First-principles data

Crystal  Symmetry  Case  Functional  Remark  Energy of substitution [eV]
Ta3B4 (tantalum boride)  Immm  rhenium-on-tantalum substitution (ReTa) (7-fold site), 1 in 15  r²SCAN  -  1.6
intermetallic YPt2Pd3  C2/m  iridium-on-platinum substitution (IrPt) (next to 6 Pd and 6 Pt), 1 in 12  PET-OMat-S (machine-learned potential)  -  0.6
HfTi2SnS8 (hafnium titanium tin sulfide)  P3m1  arsenic-on-sulfur substitution (AsS) (site 6 of 8), 1 in 24  HSE06+D3(BJ)  doubtful  2.5
Ba2VS4 (barium vanadium sulfide)  P2_1/m  niobium-on-vanadium substitution (Nb_V), 1 in 4  HSE  -  0.0
SnGe5SeTe5  P1  gold-on-germanium substitution (AuGe) (site 4 of 5), 1 in 10  r²SCAN  doubtful: it includes the strain energy of another functional's geometry  0.4
B2 FeCo  Pm-3m  titanium-on-cobalt substitution (TiCo), 1 in 16  PET-OMat-S (machine-learned potential)  -  -0.2
intermetallic La4AgZn3  P4/mmm  scandium-on-lanthanum substitution (ScLa) (next to 4 Ag, 6 La and 4 Zn), 1 in 16  GGA-PBEsol  -  -0.1
chalcopyrite GaCuSe2  I-42d  gold-on-copper substitution (AuCu), 1 in 10  GGA-PBEsol  -  0.7
β-MoZnO4  -  bromine-on-oxygen substitution (BrO) (2-fold site), 1 in 16  GGA-PBEsol  -  2.8
Ca2MgO3  P-3m1  S substituting for O (next to 3 Ca and 3 Mg), 1 in 12  LDA  doubtful: it includes the strain energy of another functional's geometry  3.7
β-Si3N4  -  rhodium-on-silicon substitution (RhSi), 1 in 18  r²SCAN  -  7.4
Zn3Cd3S4Te2  P3m1  chlorine-on-tellurium substitution (ClTe) (site 2 of 2), 1 in 8  PET-OMat-S (machine-learned potential)  -  -0.5
GeSb2Te4  R3m  palladium-on-germanium substitution (PdGe), 1 in 7  vdW-DF-cx  doubtful: it includes the strain energy of another functional's geometry  0.4
Cd2YSbO6  R3  phosphorus-on-antimony substitution (PSb), 1 in 4  r²SCAN  -  -0.3
MoNi5  Cmmm  Fe substituting for Ni (site 3 of 3), 1 in 30  r2SCAN+rVV10  doubtful: it includes the strain energy of another functional's geometry  0.2
ordered Cd0.25Hg0.25Zn0.5Te  P-4m2  gallium-on-mercury substitution (GaHg), 1 in 4  r²SCAN  -  0.5